When tetragonal Ba1 F1 S2 Y1 [P4/mmm, No. 123] is calculated with PET-MAD-S 1.6+D3(BJ) (machine-learned potential), the C44 is 22.54 GPa, the Poisson's ratio νH in the Hill approximation is 0.261, the aggregate compressional wave velocity VP is 5.321 km/s, the aggregate shear-wave velocity VS is 3.026 km/s and the θD^el is 344.2 K.
We ran DFT-PBEsol on Hg2Ga2O5 [R3m] and found that its C44 is 16.19 GPa, its Poisson's ratio νH in the Hill approximation is 0.427, its aggregate compressional wave velocity VP is 4.361 km/s, its aggregate shear-wave velocity VS is 1.557 km/s and its θD^el is 225.2 K.
We ran SevenNet-0 (machine-learned potential) on tetragonal Ag2 Cd1 O4 Pb1 [I-42m, No. 121] (remark: doubtful: the cell is unstable against strain in DFT) and found that its C44 is 12.99 GPa and its Poisson's ratio νH in the Hill approximation is 0.431.
We ran DFT-PBEsol on rhombohedral Ba3 Bi2 [R-3, No. 148] and found that its C44 is 13.42 GPa, its Poisson's ratio νH in the Hill approximation is 0.269, its aggregate compressional wave velocity VP is 2.666 km/s, its aggregate shear-wave velocity VS is 1.498 km/s and its θD^el is 140.0 K.
When rhombohedral Al2 As4 Ga3 Sb1 [R3m, No. 160] is calculated with PET-OMAD-S (machine-learned potential), the C44 is 30.25 GPa, the Poisson's ratio νH in the Hill approximation is 0.261, the empirically estimated Vickers hardness is 5.168 GPa, the aggregate compressional wave velocity VP is 4.713 km/s, the aggregate shear-wave velocity VS is 2.682 km/s and the θD^el is 308.2 K.
When tetragonal Ca2 N1 Sn1 Zn1 [P4/mmm, No. 123] is calculated with MACE-MPA-0 (machine-learned potential), the C44 is 45.30 GPa, the Poisson's ratio νH in the Hill approximation is 0.216, the aggregate compressional wave velocity VP is 5.122 km/s, the aggregate shear-wave velocity VS is 3.083 km/s and the θD^el is 367.9 K.
When tetragonal C2 N1 Ta1 Zr2 [I4/mmm, No. 139] is calculated with MACE-MPA-0 (machine-learned potential), the C44 is 153.7 GPa, the Poisson's ratio νH in the Hill approximation is 0.241, the aggregate compressional wave velocity VP is 7.601 km/s, the aggregate shear-wave velocity VS is 4.439 km/s and the θD^el is 636.3 K.
When rhombohedral Ir1 Ni3 Sc2 [R-3m, No. 166] is calculated with PET-OMat-S (machine-learned potential), the C44 is 64.46 GPa, the Poisson's ratio νH in the Hill approximation is 0.317, the aggregate compressional wave velocity VP is 5.255 km/s, the aggregate shear-wave velocity VS is 2.720 km/s and the θD^el is 372.2 K.